Calculated properties

Formula, Case, Theory, Remark, log10 S at 400 °C (S being the uptake rate on bare Si divided by that on Si2N2O)
"bare Si(100), with buckled dimers (p(2×2)) versus amorphous Si2N2O with 1.7 NH2, 3.4 OH and 3.4 NH per nm²", "initial uptake of BCl3 with no inhibitor, precursor pressure of 10 Pa", transition-state theory on optB88-vdW//r2SCAN+rVV10 (no better than guessing on published processes), "r2SCAN+rVV10 missed its lab check on sticking probabilities; first steps on ideal surfaces, not a film's selectivity; one patch of a glass that a learned potential made; the slab has a lower form; this approach missed its lab check on selectivity; uptake on bare Si may be too high", -0.1